| formula | theory | remark | 298 K reaction enthalpy [eV] |
|---|---|---|---|
| reaction MoO2F2(g) + H2O(g) → Mo(s) + 3/2 O2(g) + 2 HF(g) | ωB97M-V with measured sublimation enthalpies | this method missed its lab check | 6.25 |